Simulation summary

formula, symmetry, functional, ρ(300 K) [μΩ cm]
Rh3In4, "Cmmm, no. 65", r²SCAN, 15.0